Calculated properties

We ran DFT-HSE06 on hafnium-site ruthenium (Ru_Hf) in monoclinic hafnium(IV) oxide (charge -1, spin 1/2, about C1 symmetry, nucleus: O with 3 Hf at 2.12 to 2.24 Å and 1 Ru at 2.18 Å, 2.18 Å from the atom with the most spin) and found that its ¹⁷O isotropic hyperfine coupling constant is -10.2 MHz, its anisotropic ¹⁷O hyperfine coupling constant b (A∥ = a + 2b) is -3.78 MHz, its ¹⁷O NQCC is -2.08 MHz, its nuclear quadrupole coupling asymmetry η is 0.40, its net spin within the atom's Voronoi cell is 0.019 electrons and its s-projected spin magnetization within the atom's PAW sphere is 0.001 electrons.
We ran r2SCAN on HSE06 geometries on the nitrogen–hydrogen complex (N_O–H_i) in alpha-quartz silicon(IV) oxide (space group P3_221) (charge +1, spin 1/2, about C1 symmetry, nucleus: O with 2 Si at 1.61 to 1.62 Å, 3.26 Å from the atom with the most spin) (remark: in a test radical the isotropic part was over 25% off the all-electron value) and found that its ¹⁷O isotropic hyperfine coupling constant is -3.05 MHz and its anisotropic ¹⁷O hyperfine coupling constant b (A∥ = a + 2b) is -1.51 MHz.